First-principles data

Si [Fd-3m], in compression along [100], other stresses relaxed by DFT (r2SCAN) → transverse strain (along [010], at 0.8% compressive strain) 0.2 %, transverse strain (along [010], at 2% compressive strain) 0.6 %, transverse strain (along [010], at 4% compressive strain) 1.2 %, transverse strain (along [010], at 6% compressive strain) 1.8 %, transverse strain (along [010], at 8% compressive strain) 2.5 %, transverse strain (along [010], at 10% compressive strain) 3.2 %
dissociative ionization of gaseous TeI by electron impact to form Te⁺ + I + 2 e⁻ by ωB97M-V//ωB97X-D3(BJ) (remark: not checked against measurements) → thermochemical threshold energy at 0 K 10.69 eV
interstitial H in amorphous In-Ga-Zn oxide (In:Ga:Zn = 10:1:1), 177-atom sample no. 6, Fermi level at the conduction band minimum, against ½H2 by hybrid DFT (HSE06) (remark: a learned potential made the glass; not checked against measurements) → formation energy at the most stable site (charge +1) -1.57 eV, formation energy at the most stable site (charge -1, counting only the hydride at -1) 0.68 eV
wurtzite GaN doped with 12.5% B on the cation sites, stress-free, one quasi-random Ga42B6N48 cell, uniform polarization reversal through the layered hexagonal structure by DFT (LDA) (remark: not checked against measurements) → switching barrier 428.9 meV per formula unit, energy of the reversed state relative to the start, with the dopants left in place 0.8 meV per formula unit
wurtzite GaN, interstitial H (H_i), charge -1, C3v symmetry, local vibrational mode: the 2nd highest of 2 by RPBE at r²SCAN's lattice → harmonic wavenumber 1213 cm-1
Cl on O's site in amorphous In-Ga-Zn oxide (In:Ga:Zn = 1:1:2), at an O site originally bonded to Zn at 1.98 Å, In at 2.11 Å, Zn at 2.13 Å, In at 2.21 Å, Fermi level at the conduction band minimum, against ½Cl2 and ½O2 by DFT (r2SCAN) (remark: a learned potential made the glass; not checked against measurements; one site in one model) → formation energy (charge +1) 1.61 eV
palladium silicide (PdSi) [Pnma], palladium-on-silicon-site plus silicon monovacancy pair by DFT (r2SCAN) (remark: this method missed its lab check on diffusion in compounds) → effective formation energy (stoichiometric crystal at 300 °C) 2.65 eV
breaking of the Si-N bond in a cluster model of SiCN, Si(NH2)3-NHCH3, on reaction with H3PO4 in the aqueous phase, 3 further explicit waters, etchant at 1 mol/L, associative path by LC-ωPBE-D3(BJ)/SMD//B3LYP-D4 (remark: this method missed its lab check) → Gibbs energy of the third intermediate relative to the separated reactants (adduct, 25 °C) -97.8 kJ/mol, Gibbs energy of the fourth transition state relative to the separated reactants (Si-N breaks, 25 °C) -50.7 kJ/mol, Gibbs energy of the product complex relative to the separated reactants (25 °C) -154.7 kJ/mol
single F atom inserted into amorphous MoN, in one cell, at the highest saddle of the easiest endless path, with nearby atoms Mo 2.11, Mo 2.17, Mo 2.23, N 2.25 Å away, without zero-point energy by RPBE on rescaled r²SCAN geometries (remark: not checked against measurements; for H in metallic glasses such barriers are mostly above the measured ones; a learned potential made the glass) → activation energy of permeation (per atom, from F2 gas) -0.26 eV, activation energy of diffusion 2.53 eV
dissociative ionization of gaseous RuCl(OH) to RuCl⁺ + OH + 2e⁻ by electron impact by ωB97M-V//ωB97X-D3(BJ) (remark: not checked against measurements) → thermochemical threshold energy at 0 K 11.93 eV
bare Ru(0001), surface Ru atom (bonded to 9 Ru, and to P of the adsorbate; 0.1 Å above the adsorbate-free surface's top heavy atom; one of 3 alike) beside reacted PCl3 (split into P (on Ru) and 3 × Cl (on Ru)), coverage 0.99 per nm² by PBEsol ΔSCF on r²SCAN+rVV10 geometries (remark: its lab check passed, but had no case like this; other products may be lower) → core-level Ru 3d5/2 binding energy (from the Fermi level, calibrated to one measured line) 279.71 eV, core-level Ru 3d5/2 binding-energy shift (relative to the substrate's own line) -0.28 eV
heavily Ti-doped ZnO (P6₃mc) at a doping level of 8.8×10²⁰ cm⁻³ (2.08% of Zn replaced), periodic array of neutral dopants, at the undoped r2SCAN lattice, no spin-orbit coupling by TASK on r²SCAN geometries (remark: not checked against measurements) → shift of the valence band edge on doping (aligned at the host's cores) -0.021 eV, spectral weight kept by the valence band edge 87 %, share of the valence band edge on Ti 0.1 %, spin splitting of the valence band edge (minority minus majority) 0.000 eV, shift of the conduction band edge on doping (aligned at the host's cores) -0.057 eV, spectral weight kept by the conduction band edge 99 %
amorphous HfO2 with 6.7 OH/nm², reaction O-H* + HfCl4 → O-HfCl3* + HCl at a full inhibitor layer of hexanethiol (bound by HexSH + OH* → C6H13S* + H2O; 4.2 per nm²), less one molecule per cell,, 1.19 nm² cell by r²SCAN+rVV10 (remark: not checked against measurements; one patch of a glass that a learned potential made) → reaction energy (from the separated reactants to the adsorbed products) -1.31 eV
decomposition of adsorbed Si(CH3)3 to adsorbed Si(CH3)2 and adsorbed CH3 on the Cu(111) surface by harmonic transition-state theory on optB88-vdW//rev-vdW-DF2 (remark: the same calculation in rev-vdW-DF2 missed its lab check on barriers; only an estimate, as no saddle converged) → log10 of the forward rate constant in s⁻¹ (200 °C) 0.9, log10 of the forward rate constant in s⁻¹ (300 °C) 3.0, log10 of the forward rate constant in s⁻¹ (400 °C) 4.4, log10 of the backward rate constant in s⁻¹ (300 °C, per site at unit coverages) 9.9
InGaZnO4 (R3m) containing 3.1×10²¹ cm⁻³ of Zr_In defects (25% of In sites), crystal with Ga and Zn in separate layers, periodic array of neutral dopants, at the undoped r2SCAN lattice by DFT (r2SCAN) (remark: not checked against measurements) → mean linear lattice strain if the cell were freed 0.436 %, lattice strain along c if the cell were freed 0.056 %, lattice strain perpendicular to c if the cell were freed 0.627 %, linear lattice strain per dopant density 1.42 Å³, theoretical change in the band gap from the dopants' lattice strain alone -0.041 eV
Ni-Zr-Al compound Ni2ZrAl [Fm-3m], averaged over orientations, single crystal with fully diffuse surfaces by RPBE + a Boltzmann size-effect model (remark: not checked against measurements; its bulk resistivity comes from a calculation that missed its lab check; the lattice has imaginary phonons at 295 K in one or more functionals) → thin-film resistivity at 295 K (5 nm thick) 70.1 μΩ cm, thin-film resistivity at 295 K (10 nm thick) 64.4 μΩ cm, thin-film resistivity at 295 K (20 nm thick) 61.7 μΩ cm, thin-film resistivity at 295 K (50 nm thick) 60.2 μΩ cm
Y-substituted Pbca ZrO2 (antipolar orthorhombic), Y/(all cations) = 6.25%, compensating O vacancy site fraction = 1.56%, clamped to the polar phase's (001) plane at +2% biaxial strain, in its own lowest orientation, one quasi-random Zr30Y2O63 cell by DFT (PBEsol) (remark: not checked against measurements) → energy relative to the polar Pca21 film -15.6 meV per formula unit
polar orthorhombic (Pca21) Hf0.5Zr0.5O2 with W on 12.5% of the cation sites and compensating vacancies on 6.25% of the cation sites, stress-free, one quasi-random Zr14Hf12W4O64 cell by DFT (PBEsol) (remark: the polar phase is strongly distorted) → mean static permittivity (at fixed strain) 27.4, static permittivity along the long axis a (at fixed strain) 24.7, static permittivity along b (at fixed strain) 27.4, static permittivity along the polar axis c (at fixed strain) 30.3
the transition state of the gas-phase silylation WH2Cp2 + SiH2Cl2 → WH(SiHCl2)Cp2 + H2, singlet path by ωB97X-D3(BJ) → H-H distance (forming bond) 1.20 Å, H-H Mayer bond order (forming bond) 0.26
gas-phase ion-pair formation e⁻ + MnMe2 → MnMe⁺ + CH3⁻ + e⁻ by B2GP-PLYP-D3(BJ)//ωB97X-D3(BJ) (remark: not checked against measurements) → thermochemical threshold energy at 0 K 9.33 eV
dissociation of adsorbed N2 into 2 adsorbed N atoms on Mo(110) at a Si precoverage of 16.9 nm⁻², 1.12 nm² cell by optB88-vdW//rev-vdW-DF2 (remark: the same calculation in rev-vdW-DF2 missed its lab check on clean surfaces' barriers; the barrier may be too high, as the path starts above the reactants' lowest state; a lower path, on which other bonds change too, may exist) → activation barrier from the adsorbed reactant 1.37 eV, reverse activation barrier from the separately adsorbed products 3.05 eV, energy of the transition state relative to the gas-phase reactant 1.20 eV
tetragonal P42/nmc phase of HfO2 with Y (12.5% of cation sites) and Ti (6.25% of cation sites), charge-balanced by vacancies on 3.12% of the O sublattice, stress-free, one quasi-random Hf26Y4Ti2O62 cell by DFT (PBEsol) (remark: not checked against measurements; the tetragonal cell is distorted, and is tetragonal only on average) → shortest edge of the pseudocubic cell 5.070 Å, middle edge of the pseudocubic cell 5.104 Å, longest edge of the pseudocubic cell 5.112 Å
F (free atom, neutral), lowest spin-unrestricted state found by scalar-relativistic r²SCAN → net number of unpaired spins 1, highest occupied orbital energy -10.77 eV
Ca-Ga-Sn compound CaGaSn [P63/mmc], r2SCAN structure by hybrid DFT (HSE06) → ballistic conductance per area (across the (0001) plane) 0.0777 ×10¹⁵ S/m², ballistic conductance per area (across the (10-10) plane) 0.0700 ×10¹⁵ S/m², ballistic conductance per area (across the (11-20) plane) 0.0679 ×10¹⁵ S/m², ballistic conductance per area (across the (10-11) plane) 0.0713 ×10¹⁵ S/m²